DFT results

formula & space group & method & calculated maximum bandgap in the neighbourhood of the Fermi energy [eV] & calculated HOMO-LUMO energy gap ΔE$_{HL}$ [eV] \\
\hline
Ga$_{6}$PAs$_{4}$Sb & Pmm2 & DFT-HSE06 & 1.166 & 1.166 \\